{"formula": "ordered In0.75Ga0.25Sb", "sg": "P-43m, cubic", "xc": "r2SCAN+rVV10", "shear modulus [GPa]": 24.5, "Young's modulus [GPa]": 62.8, "Poisson ratio": 0.28, "density [g/cm³]": 5.66, "hydrostatic bulk modulus [GPa]": 47.7, "universal anisotropy index": 0.53}
{"formula": "Pt3 Rh1 Ti1", "sg": "C2/m, monoclinic", "xc": "r2SCAN", "resistivity times mean free path along worst axis [×10⁻¹⁶ Ω m²]": 17.9}
{"formula": "Ga4 Pt3 Sr1", "sg": "P4/mmm, tetragonal", "xc": "r2SCAN", "field gradient Vzz (Sr) [×10²¹ V/m²]": 5.73, "field gradient's asymmetry (Sr)": 0.00, "quadrupole coupling size (Sr) [MHz]": 42.3, "highest NQR line (Sr) [MHz]": 7.04, "field gradient Vzz (Ga) [×10²¹ V/m²]": -1.37, "field gradient's asymmetry (Ga)": 0.28}
{"formula": "ordered BaMg0.75Zn0.25", "sg": "P4/mmm, tetragonal", "xc": "r2SCAN", "permittivity at 633 nm (ε1)": -2.1, "permittivity at 633 nm (ε2)": 13}